DFT-r2SCAN predicts that the Cr_P^× defect in CrLaP2O8 (space group No. 147) (36-atom simulation cell, with respect to the elemental phases) (remark: doubtful: the run may have ended in a false, metastable or unconverged electronic or spin state) has a ΔE_f of 2.93 eV. DFT-HSE06 gives a (100)-oriented CaRbSb surface (space group No. 129) (16.0 Å thick film) a calculated bandgap of 1.63 eV. DFT-r2SCAN predicts that GaZnIr2 (space group No. 65) has a mass per unit volume of 15.83 g/cm3, an average nearest-neighbor distance of 2.599 Å and an average distance d_avg from Ga to the 8 nearest atoms of 2.592 Å. DFT-r2SCAN gives the Cd_Al defect (site 2 of 3) in Al3In2ScN6 (space group No. 8) (sublattice concentration 1/9) a M_tot per cell of 0.999 Bohr magnetons and a maximum local spin moment of 0.228 Bohr magnetons. DFT-r2SCAN gives the N_C^× defect (next to 4 Nb and 1 Ti) in NbTiCN (space group No. 187) (36-atom simulation cell, with respect to the elemental phases) a ΔE_f of -1.33 eV. PET-OMat-S+D3(BJ) (machine-learned potential) predicts that an ultrathin sheet of W2S3Se (space group No. 7) (number of layers: 2) has a cleaving energy of 0.55 J m⁻². DFT-HSE06 gives the (100) surface of MnFeSi2 (space group P21) (13.3 Å film) a DOS near E_F (about ±0.2 eV) of 0.195 states/eV per atom, a spin polarization near the Fermi level of -4.93 % and a maximum local spin moment of 3.614 Bohr magnetons. r2SCAN+D3(BJ)-ATM predicts that the Va_O^× defect (site 2 of 7) in Zn4CdMg2O7 (space group No. 160) (42-atom simulation cell, with respect to the elemental phases) has a ΔE_f of 4.22 eV.